First-principles data

formula; symmetry; case; method; remark; result
freestanding (110)-oriented HfO2 thin film 8 cation layers thick, cut from the ferroelectric orthorhombic Pca2_1 phase; -; polar axis: c, surface substitution: one O by 2 F, substitutions per face: 1, cell area: 36 Å²; HSE06 on r2SCAN+rVV10 geometries; "this method missed its lab check; the k-mesh can miss a band edge"; ionization energy (IE) from the bulk VBM to the mean vacuum level of the two faces 9.20 eV
ordered Hf0.5Zr0.5O2; Pc; F on the O site next to a H interstitial, ordered alloy, ground-state structure in each charge state; r2SCAN; "the pair may not be bound; not checked against measurements"; "V_rel (q = +2, EF = VBM) 2.8 Å^3; relaxation volume of the defect with charge +2, electron chemical potential at the CBM 7.0 Å^3; formation energy shift per percent of tensile biaxial (001) strain, q = +2, at EF = EV -53 meV/%; dE^f/dε under [100] uniaxial tension, charge state +2, EF = EV -60 meV/%"
dried a-SiO2 with strained, exposed Si sites and 1.4 free OH/nm²; -; "MoCl5 adsorbed on a full inhibitor layer of butanethiol (bound by BuSH → C4H9S* + H*; 0.7 per nm²), A = 1.45 nm², P = 10 Pa"; transition-state theory on rev-vdW-DF2//r2SCAN+rVV10; "not checked against measurements; one patch of a glass that a learned potential made; the slab has a lower form; with estimated vibrations"; log10(θ) at adsorption-desorption equilibrium for the intact molecule, 400 °C, reactions ignored -9.5
amorphous Si3N4 with 4.3 NH2 and 4.3 NH per 100 Å² of surface; -; reaction N-H* + HBpin → N-B(pin)* + H2 (HBpin = pinacolborane), A = 1.16 nm², P = 10 Pa; transition-state theory on rev-vdW-DF2//r2SCAN+rVV10; "this method missed its lab check on sticking probabilities; its edge-sharing tetrahedra may be unusually reactive; one patch of a glass that a learned potential made; the slab has a lower form"; "Arrhenius activation energy at 250 °C, relative to the adsorbed state 0.88 eV; log k (base 10, k in s⁻¹) for the surface reaction from the adsorbed state at 250 °C 3.9; lg(k_rev/s⁻¹), T = 250 °C -3.4; log10 of the fraction of impinging molecules that react at 250 °C -7.3"
BCl2* → BCl* + Cl* on Mo(110); -; -; rev-vdW-DF2; not checked against measurements; reaction energy with each species adsorbed separately -1.14 eV
gas-phase reaction Al(CH3CH(CH3)O)I2 → Al(CH3CHO)I2 + CH3; -; -; a collision-limit estimate on CCSD(T)//PBE0-D3(BJ) with Lindemann falloff; not checked against measurements; log10 of the upper-bound rate coefficient in s⁻¹ (300 °C, 100 Pa N2 buffer gas) -14.2
zinc-blende GeSi; F-43m; La on Ge's site, ordered model, charge -1, La relaxed off the site, like an interstitial beside a vacancy; PBEsol; "from a small supercell, whose images affect the defect strongly; rough, as an atom is too loosely held to be harmonic"; "longitudinal force constant between La and each of the 2 nearest Si atoms neighboring it or its starting site 6.0 eV/Å²; radial force constant for the shortest La–Ge contact (counting Ge atoms neighbouring La or its unrelaxed site) 3.7 eV/Å²; La–Si bond-stretching force constant (3rd closest Si atom among the neighbours of La and of its original site) 3.5 eV/Å²; stretching constant k(La–Si) for the 4th nearest Si among atoms neighboring La or its starting site 3.1 eV/Å²"
cyclo[CH(CH3)CH2CH2CH2CH2]* → cyclo[C(CH3)CH2CH2CH2CH2]* + H* on Ru(0001); -; -; r2SCAN+rVV10//rev-vdW-DF2; the same calculation in rev-vdW-DF2 missed its lab check; "activation energy (Ea) relative to the adsorbed reactant state 0.74 eV; transition-state level on the energy profile, with the gas-phase reactant as zero -0.22 eV"
gallium zinc oxide (amorphous, 1 Ga per 2 Zn); -; "O atom (bonded to 1 Ga and 3 Zn; 3.46 Å from the defect) at interstitial H (charge -1; as a hydroxyl; nearest metals Ga at 2.3 Å, Zn at 2.3 Å, Zn at 2.4 Å, Zn at 2.6 Å and Zn at 2.7 Å)"; r2SCAN; "such values missed their lab check; a learned potential made the glass; metals trap two of the electrons, and in HSE06 such forms are almost never as stable as charge +1; includes a lasting rearrangement of the glass"; "C_Q(¹⁷O) -1.45 MHz; quadrupolar asymmetry 0.62"
InGaZnO4 with an amorphous structure; -; "Ga atom (bonded to 4 O; 3.61 Å from the defect) at interstitial H (charge -1; as a hydroxyl; nearest metals Zn at 2.4 Å, Ga at 2.5 Å, Ga at 2.7 Å, Zn at 2.9 Å and Zn at 2.9 Å)"; LAK on r2SCAN geometries; "such values missed their lab check; a learned potential made the glass; it may ionize in a larger cell; metals trap two of the electrons, and in HSE06 such forms are almost never as stable as charge +1"; quadrupole interaction constant C_Q of the ⁷¹Ga nucleus -15.0 MHz
otherwise H-passivated 4H-SiC(0001) surface with bilayer-high steps; -; "reaction SiH4(g) → SiH3* + H* (dissociative adsorption; SiH3 goes to the C atom and H to the Si atom) at an atom of a step's edge and a top atom bonded to it (bare C and bare Si), 2.62 nm² supercell"; HSE06-D3(BJ)//r2SCAN+rVV10; r2SCAN+rVV10 missed its lab check on barriers; "activation barrier relative to the adsorbed state 0.09 eV; relative energy of the transition state (zero = separated reactants) -0.47 eV; activation energy for the back reaction 2.41 eV"
nonpolar orthorhombic Pbcn polymorph of HfO2 in which Y occupies 6.25% and Ce occupies 3.12% of the metal sites while vacancies on 1.56% of the O sites maintain electroneutrality; -; unstressed, disorder represented by a single Hf29Y2CeO63 quasirandom cell; r2SCAN+rVV10; -; "effective coordination number around O 2.9; average bond distance of O to its bonded neighbors 2.087 angstrom"